With r²SCAN+rVV10, we obtain for α-RbN3 (I4/mcm) a change of the mean refractive index with pressure of 19.40 10⁻³ per GPa, a largest stress-optic coefficient of 28.7 per TPa, a largest acousto-optic figure of merit for longitudinal sound of 15.65 10⁻¹⁵ s³/kg and a largest Brillouin figure n⁷p²/ρv of 376.6 10⁻⁹ m² s/kg.
With r²SCAN+rVV10, we obtain for rhombohedral CCaN2 (R-3m, #166) a change of the mean refractive index with pressure of 6.00 10⁻³ per GPa, a largest acousto-optic figure of merit for longitudinal sound of 2.50 10⁻¹⁵ s³/kg and a largest Brillouin figure n⁷p²/ρv of 535.4 10⁻⁹ m² s/kg.